First-principles data

crystal	symmetry	system	theory	remark	result
gaseous LaHEt2	-	name: diethylhydridolanthanum	binary-encounter-Bethe (BEB) theory on Hartree-Fock orbitals with an ωB97M-V threshold	not checked against measurements; Hartree-Fock's electronic state may differ from DFT's	total electron-impact ionization cross section at 8 eV 0.0568 Å²; total electron-impact ionization cross section at 10 eV 1.36 Å²; total electron-impact ionization cross section at 12 eV 2.81 Å²; total electron-impact ionization cross section at 15 eV 4.95 Å²; total electron-impact ionization cross section at 20 eV 8.87 Å²; total electron-impact ionization cross section at 30 eV 14.0 Å²
monoclinic zirconia	-	N interstitial defect, charge 0, spin 1/2, about C1 symmetry, nucleus: Zr with 7 O at 2.10 to 2.32 Å and 1 N at 2.20 Å, 2.2 Å from the atom with the most spin	PBEsol on HSE06 geometries	this charge is never the stable one; the isotropic part is numerically unsure by about 3 MHz; the isotropic part lacks core polarization	isotropic ⁹¹Zr hyperfine coupling a 4.75 MHz
step in which adsorbed CHC(CF3)O and adsorbed O react to give adsorbed CC(CF3)O and adsorbed OH on Rh(111)	-	-	RPBE//rev-vdW-DF2	not checked against measurements	reaction energy (each species adsorbed separately) 0.28 eV
gas-phase dissociative attachment (e + Si(CF3)Cl → CF3 + SiCl⁻)	-	-	r²SCAN-D4//ωB97X-D3(BJ)	not checked against measurements	thermochemical threshold energy at 0 K 1.31 eV
Ni2Si	Pnma	free-standing 0.64 nm diameter [001] nanowire, 21 atoms per repeat, as Ni14Si7	r2SCAN meta-GGA	not checked against measurements	excess energy over the bulk crystal (0 K) 0.989 eV/atom; excess energy per nominal surface area (0 K) 2.37 J/m²
the reaction CH3NC(CH3)(O)NCH3* → Me-amd* + O* on Ru(10-11)	-	Me-amd: N,N'-dimethylacetamidinate	optB88-vdW//rev-vdW-DF2	not checked against measurements	reaction energy (each species adsorbed separately) -1.18 eV
a-In–Ga–Zn–O with cation ratio In:Ga:Zn = 2:1:1	-	Ga atom (bonded to 4 O; 3.94 Å from the defect) at interstitial H (charge -1; as H on metal; nearest metals Ga at 1.8 Å, In at 2.0 Å, Zn at 2.5 Å, In at 3.1 Å and Ga at 3.2 Å)	HSE06 on r²SCAN geometries	such values missed their lab check; a learned potential made the glass; usually not the lowest form at this charge	quadrupole coupling C_Q of ⁷¹Ga -16.2 MHz
cubic indium phosphide	F-43m, #216	Si interstitial defect, ground-state configuration along the migration path	HSE06 hybrid DFT	a rival form or path lies close; the same calculation in r2SCAN missed its lab check	isotropic principal value of the elastic dipole (positive if it expands the crystal) (charge +2, Fermi level at the valence band top) 9.2 eV
polar o-HfO2 with 3.12% of the cations replaced by Ba and 1.56% of the O sites left vacant as compensation	-	zero external stress, random alloy modelled by one Hf31BaO63 SQS	HSE06 hybrid DFT	not checked against measurements	calculated band gap (counting any defect levels) 5.6 eV
Ir	Fm-3m	under a constant hydrostatic pressure of 8 GPa, in tension along [111], other stresses relaxed, stress and strain counted from the hydrostatic state	r2SCAN meta-GGA	-	lowest phonon frequency (over a small supercell's wavevectors without the translations, negative if imaginary, at 5% tensile strain) 2.30 THz; lowest phonon frequency (over a small supercell's wavevectors without the translations, negative if imaginary, at 7.5% tensile strain) 0.72 THz
Sn (single atom) / free-standing pristine 1L 1H-WS2	-	in its adsorbed configuration	r²SCAN+rVV10	-	Bader charge of Sn 0.27 e; Hirshfeld moment of Sn 1.40 μB; net spin moment 2 μB; shortest Sn-S distance 2.57 Å
Ga2O3 (gallium oxide)	C2/m, #12	β-Ga2O3 structure, b < c < a, β = 104°, uniaxial tensile stress along [101]	r2SCAN meta-GGA	-	lowest phonon frequency (over a small supercell's wavevectors without the translations, negative if imaginary, at 10.9% tensile strain) 2.24 THz
TaN(100) (cubic, clean, distorted)	-	C atom (in CHO2; bonded to H and 2 O) of reacted HCOOH (split into CHO2 (on Ta) and H (on N)), surface coverage 0.65 nm⁻²	r²SCAN on r²SCAN+rVV10 geometries	the thin slab distorts; the surface is metastable, as it has a lower form; other products may be lower	Bader charge of C (ground state) 1.65 e; Bader charge of C (with the core hole, counting its charge) 0.36 e; adsorbate's gain of Bader electrons with the core hole (which overstates the charge transfer) 1.06
2H-tungsten diselenide	-	Fe atom occupying a W lattice site	HSE06 hybrid DFT	less sure for a partly filled d or f shell; this method missed its lab check	transition level above valence band (0/-1) 0.65 eV; transition level below conduction band (0/-1) 0.87 eV; transition level above valence band (-1/-2) 1.17 eV; transition level below conduction band (-1/-2) 0.34 eV
the gas-phase protolysis AlCl3 + (CH3)2NNH2 → Al(CH3N(CH3)NH)Cl2 + HCl	-	-	r²SCAN-D4//ωB97X-D3(BJ)	-	reaction enthalpy at 298 K 28.6 kJ/mol
dissociative electron attachment to gas-phase BH(OH)2 yielding H⁻ and B(OH)2	-	-	PBE0-D3(BJ)//ωB97X-D3(BJ)	not checked against measurements	thermochemical threshold energy at 0 K 3.74 eV
amorphous Si3N4 with 4.3×10¹⁴ cm⁻² NH2 and 4.3×10¹⁴ cm⁻² NH	-	reaction [C5H7O2]* + Ru(tmm)(CO)3 → [C5H7O2]Ru(tmm)(CO)2* + CO (Ru(tmm)(CO)3 = tricarbonyl(trimethylenemethane)ruthenium) at a full inhibitor layer of acetylacetone (enol) (bound by Hacac + NH2* → C5H7O2* + NH3; 3.4 per nm²), 1.16 nm² slab cell, gas phase at 10 Pa	transition-state theory on optB88-vdW//r²SCAN+rVV10	not checked against measurements; from a constrained structure, not a true saddle; its edge-sharing tetrahedra may be unusually reactive; one patch of a glass that a learned potential made; the slab has a lower form; with estimated vibrations	log10 of the net rate per site in s⁻¹, ignoring competing reactions (150 °C) -15.4; log10 of the net rate per site in s⁻¹, ignoring competing reactions (250 °C) -12.5; log10 of the net rate per site in s⁻¹, ignoring competing reactions (350 °C) -10.5
gaseous BiF3	-	name: bismuth trifluoride	r²SCAN-D4//ωB97X-D3(BJ)	not checked against measurements	vertical ionization energy 12.25 eV; adiabatic ionization energy 12.16 eV; vertical electron affinity 0.75 eV; adiabatic electron affinity 1.53 eV; anion vertical detachment energy 3.26 eV
amorphous SiO2 with 4.1 Si-CH3 per nm²	-	O atom (in O2; bonded to O, and to Si of the surface) of reacted O3 (split into CH3O (with CH3 from the slab, with no bond to the surface) and O2 (on C and Si)), coverage 0.69 per nm²	r²SCAN ΔSCF on r²SCAN+rVV10 geometries	its lab check passed, but had no case like this; one small patch, and a learned potential made the glass; other products may be lower	core-level O 1s binding energy (from the vacuum level of the adsorbate-free surface, calibrated to one measured line) 538.08 eV; core-level O 1s binding-energy shift (relative to the substrate's own line) 0.75 eV; initial-state part of the O 1s shift (relative to the substrate's own line) 0.97 eV; final-state (screening) part of the O 1s shift (relative to the substrate's own line) -0.22 eV
H segregant at the coincidence interface between Mo(110) and β-Si3N4(0001)	-	one solute per 1.05 nm² of interface, lattice-matched at 15:2 surface cells with a 19.5° twist, mismatch strain of 3.6% and 1.5% taken up by Si3N4	r2SCAN meta-GGA	this method missed its lab check; an idealized interface, with no sites tried inside the Si3N4; the fracture surfaces are metastable; may not be fully relaxed	Rice-Wang change in the work of separation per solute atom (negative if embrittling) (solute on the Mo fracture surface) -0.30 eV; change in the work of separation per area (solute on the Mo fracture surface) -0.05 J/m²
polar orthorhombic (Pca21) ZrO2 with Ga on 6.25% of the cation sites and compensating vacancies on 1.56% of the O sites	-	(001) film at -2% biaxial strain, one quasi-random Zr30Ga2O63 cell, single domain, axis 1 the long one and 3 along the polarization as counted from fluorite	r2SCAN meta-GGA	not checked against measurements	elastic constant C11 378 GPa; elastic constant C22 396 GPa; elastic constant C33 416 GPa; elastic constant C23 149 GPa; elastic constant C13 115 GPa; elastic constant C12 176 GPa
free pair of neutral fluorine and potassium atoms	-	lowest-energy state found, separate α and β spatial orbitals	scalar-relativistic LDA	unlike r2SCAN's	net number of unpaired spins (0.4 Å apart) 2
ethylene glycol adsorbed on hydroxylated α-Al2O3(0001), with 15.3 bridging OH per nm²	-	0.73 intact molecules per nm²	r²SCAN+rVV10	-	net Bader charge on the adsorbate -0.04 e; vacuum level shift on adsorption 0.04 eV
As2Se3 in the amorphous state	-	reaction As-Se + H2O → As-OH + H-Se of one molecule with one As-Se bond, at one 2.4 Å bond picked as typical, with the attacked As bonded to 3 Se, and the leaving Se to 1 Se and 1 As at an angle of 97° to the bond, with the molecule beside it, before it reacts	r²SCAN+rVV10	a learned potential made the glass	Bader charge of the attacked As 0.50 e; Bader charge of the leaving Se -0.18 e; Bader charge of the molecule's O -1.27 e; Bader charge of the transferred H 0.60 e